Simulation summary

formula & symmetry & system & method & remark & result \\
\hline
wurtzite GaN with Zn on 25% of the cation sites and Ti on 25% of the cation sites & - & stress-free, one quasi-random Ga24Zn12Ti12N48 cell & DFT-HSE06 & this method missed its lab check & calculated energy band gap (counting any defect levels) 2.48 eV \\
initially bare Cu(100), after adsorbing 7.9 I per nm² & - & reaction I(g) → I(surface), 1.01 nm² cell & rev-vdW-DF2//r2SCAN+rVV10 & r2SCAN+rVV10 missed its lab check; a rebuilt layer, which a real surface needn't reach & average ΔE of reaction over the coverage range from zero to the present coverage -2.56 eV \\
removal of one fluorine atom from an isolated Nb(SiH3)F4 molecule to leave Nb(SiH3)F3 & - & - & r2SCAN-D4//ωB97X-D3(BJ) & not checked against measurements & bond dissociation energy at 0 K 5.42 eV \\
monoanion [TeOF2(OH)3]⁻ in water solution & - & octahedrally coordinated, singlet spin state & ωB97M-V/SMD//B3LYP-D4 with no outer waters & - & lowest Te–F Wiberg bond index 0.41; highest Wiberg bond index (WBI) between Te and F 0.42; Te–O(oxo) WBI 0.99; minimum Te–OH Wiberg bond order 0.59; greatest Wiberg bond index from Te to a hydroxido ligand 0.60 \\
CF4 adsorbed on fluorinated monoclinic HfO2(-111), with 18.3 F per nm² & - & coverage 0.76 per nm², intact & r2SCAN+rVV10 & not checked against measurements; the surface is metastable, as it has a lower form & Ead (negative values indicate attraction to the surface) -0.31 eV \\
amorphous InGaZnO4 & - & O atom (of a hydroxyl; neighbours Ga at 2.01 Å (which has 5 O), Zn at 2.01 Å (4 O), Zn at 2.10 Å (5 O); H at 0.971 Å; 0.97 Å from the defect) at interstitial H (charge +1; as a hydroxyl; nearest metals Ga at 2.4 Å, Zn at 2.4 Å, Zn at 2.5 Å, Zn at 2.8 Å and Ga at 2.9 Å), 1 eV broadening, energy scale calibrated to ZnO's measured peak & LAK with a full core hole on r2SCAN geometries & not checked against measurements; a learned potential made the glass & cross-section at the top of the only O K-edge NEXAFS peak 1.21 Mb \\
Ge (germanium) & Fd-3m & vanadium replacing germanium at the intrinsic stacking fault on the (111) plane, q = +1 & PBEsol on rescaled r2SCAN geometries (VASP) & not checked against measurements; the charge may not stay on the guest & ΔE_seg (site adjacent to the fault plane, nearest position, negative = segregation favored) -0.029 eV; minimum segregation energy among sites near the fault, negative if attractive -0.037 eV \\
Al2O3/Al0.25Ga0.75N(0001) interface with a nearby oxygen vacancy & - & Al0.25Ga0.75N(000-1)/a-Al2O3, N face, interface 2, 4.7 Å into a-Al2O3, site coordinated by 3 Al & HISS & one site in one model; shallow levels aren't counted; a lower structure may be missing & lowest-energy charge state with the Fermi level at the Al0.25Ga0.75N valence band edge 2 e; q (EF at Al0.25Ga0.75N CBM) 0.00 e \\
gas-phase reaction Rh(allyl)(CO)3 → Rh(allyl)(CO)2 + CO & - & - & a collision-limit estimate on r2SCAN-D4//PBE0-D3(BJ) & not checked against measurements & maximum possible log10 k∞ at 200 °C, k∞ in s⁻¹ 10.7; maximum possible log10 k∞ at 300 °C, k∞ in s⁻¹ 11.9; maximum possible log10 k∞ at 400 °C, k∞ in s⁻¹ 12.8 \\
Si (silicon) & - & N interstitial complexed with Sb at a substitutional site (N_i–Sb_Si), charge +2, Cs symmetry, local vibrational mode: the highest of 2, mainly a stretch of Si-N & PBEsol at r2SCAN's lattice & - & harmonic wavenumber for a supercell of 64 lattice sites with single-k-point sampling 841 1/cm \\
coincidence interface of Rh(111) with Ti(0001) & - & 16:13 lattice match, 13.9° rotation, strains of 1.6% and 1.6% in Ti & RPBE & not checked against measurements; an idealized interface & W_sep for cleavage within the Rh, interfacial Rh layer left on the interface 2.50 J m-2 \\
pseudomorphic iron on rhodium (111) & - & - & r2SCAN+rVV10 & this method missed its lab check on wetting; the slab's magnetism may be an artefact & energy cost per film atom of growing monolayer 1 from strain-free bulk metal (negative when wetting is favoured) 0.04 eV; differential formation energy per atom of monolayer 2 (reference: unstrained bulk metal) 0.01 eV; differential formation energy per atom of monolayer 3 (reference: unstrained bulk metal) 0.13 eV; change in surface energy on adding the first monolayer, relative to the bulk metal 0.11 J m-2; average energy per atom to desorb the whole first monolayer as free atoms 4.84 eV; overlayer-to-subsurface energy difference per atom, E_sub − E_surf, for the first ML capped by one substrate layer -0.41 eV \\
IrMo2B2 & Pnnm & DFT-r2SCAN optimised structure, c0 < a0 < b0 & r2SCAN + Boltzmann transport with a constant relaxation time & this method missed its lab check on Hall coefficients for a constant mean free path; the mean Hall coefficient's sign depends on the scattering that is assumed & weak-field ordinary Hall coefficient at 295 K with the magnetic field along the a axis -2.80 ×10⁻¹⁰ m³/C; ordinary low-field Hall coefficient RH for B ∥ b at 295 K (negative for electrons) -5.54 ×10⁻¹⁰ m³/C; low-field ordinary Hall coefficient RH at 295 K for B ∥ c 2.56 ×10⁻¹⁰ m³/C; 295 K ordinary Hall coeff. (low field, avg. over directions, − for electrons, + for holes) -1.93 ×10⁻¹⁰ m³/C \\
rock-salt HfN(001) barrier layer of 4 atomic planes between fcc Ir(111) leads & - & written from the bottom layer up, lattice-matched with 5:3:5 surface cells, strains up to 2.7%, close-packed rows misoriented by 14° at the lower interface and 14° at the upper, upper lead in the same crystal orientation as the lower & DFT-r2SCAN & an idealized interface & Bader charge transfer per unit area, bottom Ir (positive when this Ir donates electrons) -6.1 e/nm²; Bader charge per area on the HfN (positive = electron deficit) 12.3 e/nm²; top Ir net Bader charge per unit interface area -6.1 e/nm² \\
4H-silicon carbide & - & Ir interstitial (Ir_i), spin-polarized, total moment 1 μB at charge state +2 and 0 μB at charge state +1, not the lowest-energy structure but a metastable one at charge state +2 & DD-r2SCAN & one charge is never the lowest (negative U); from an extrapolated curve; such barriers missed their lab check, and real ones can be far lower & Eb,p (classical, CC diagram, q = +1 before capture) 0.00 eV \\
Mg3Ba2Si4 & C2/m & crystal structure from r2SCAN, cell edges b, a, c in order of increasing length & r2SCAN+SOC & - & ratio λ/⟨σ⟩ of mean free path to direction-averaged conductivity (constant λ) 88.0 ×10⁻¹⁶ Ω m² \\